With DFT-r2SCAN, we obtain for Zn-on-Si substitutional defect near the amorphous SiO2/amorphous InGaZnO4 heterointerface (interface 1, depth 2.3 Å into a-SiO2, 4 oxygen neighbors) (remark: one site in one model; shallow levels aren't counted; includes a wider rearrangement of the stack) a preferred charge state for a Fermi level at the valence band top of amorphous InGaZnO4 of 1 e and a q(EF = E_CBM), a-InGaZnO4 of -1 e.
Calculations on N-on-O substitutional defect near the amorphous Al2O3/amorphous InGaZnO4 heterointerface (mixed Al/Ga/In coordination (1/1/1), 0.6 Å inside a-InGaZnO4 from interface 2) with DFT-r2SCAN (remark: one site in one model; shallow levels aren't counted; includes a wider rearrangement of the stack; a more oxidized form may be more stable; its depth differs with its charge) yield a preferred charge state for a Fermi level at the valence band top of amorphous InGaZnO4 of 5 e and a q(EF = E_CBM), a-InGaZnO4 of 0.00 e.